DFT results

Within r2SCAN+rVV10 with HSE06 band edges, Fm-3m CaF2(110) on R-3m KLaO2(10-14), fit 2 is found to have a valence band discontinuity ΔEv (positive if higher in CaF2) of -3.41 eV and a conduction band discontinuity ΔEc (positive if higher in CaF2) of 0.957 eV. Ba4PbTi2SnO12 (P4/mmm) was studied in r²SCAN, where its bulk elastic modulus equals 159 GPa. Fm-3m KI(100) on R-3m RbLaO2(0001) was studied in r2SCAN+rVV10 with HSE06 band edges, where its valence band discontinuity ΔEv (positive if higher in KI) equals -3.26 eV and its conduction band discontinuity ΔEc (positive if higher in KI) equals -3.30 eV. Within r2SCAN+rVV10, orthorhombic Sr2Si(100) with a cubic BaTe(100) overlayer is found to have an interface separation energy of 0.726 J/m^2, a shortest distance across the interface of 3.17 Å and an interface dipole of 0.432 eV. P63mc AlN(0001)A on 4H SiC(0001)B, fit 4 was studied in r2SCAN+rVV10, where its interface separation energy equals 7.23 J/m^2, its shortest distance across the interface equals 1.89 Å and its interface dipole equals -0.439 eV. Within r2SCAN+rVV10 with HSE06 band edges, α-GaGeTe(0001) contacted by hexagonal Ti(0001) (remark: this method failed a lab check: a barrier's change between two metals on one substrate) is found to have an n-SBH of 0.416 eV and a p-SBH of 0.388 eV. Within r2SCAN+rVV10, rhombohedral LiTaO3(11-20) with a rhombohedral ZnSnO3(11-20) overlayer is found to have an interface separation energy of 3.36 J/m^2, a shortest distance across the interface of 1.95 Å and an interface dipole of -0.156 eV. Within r2SCAN+rVV10, orthorhombic MoO3(100) with a cubic ScF3(110) overlayer is found to have an interface separation energy of 0.374 J/m^2, a shortest distance across the interface of 2.39 Å and an interface dipole of 0.668 eV. Fd-3m Ge(111) on Fm-3m Mg2Sn(111) was studied in r2SCAN+rVV10 with HSE06 band edges, where its valence band discontinuity ΔEv (positive if higher in Ge) equals -0.0956 eV and its conduction band discontinuity ΔEc (positive if higher in Ge) equals 0.534 eV. the 2D heterostructure PtSTe/HfS2 was studied in r2SCAN+rVV10 with HSE06 band edges (remark: unreliable, as it has next to no gap; this method failed a lab check: barrier for holes), where its valence band discontinuity ΔEv (positive if higher in HfS2) equals -1.74 eV. P63/mmc Sc2O2S(0001) on Fd-3m C(100) was studied in r2SCAN+rVV10 with HSE06 band edges, where its valence band discontinuity ΔEv (positive if higher in Sc2O2S) equals -1.75 eV and its conduction band discontinuity ΔEc (positive if higher in Sc2O2S) equals -3.81 eV. Within HSE06 + spin-orbit coupling, the interface of InGaAs (6.25% In) with AlAs on GaAs(001) is found to have a conduction band discontinuity ΔEc (positive if higher in AlAs) of 0.169 eV, a valence band discontinuity ΔEv (positive if higher in In0.0625Ga0.9375As) of 0.611 eV, a calculated bandgap of In0.0625Ga0.9375As of 1.19 eV and a calculated bandgap of AlAs of 1.97 eV.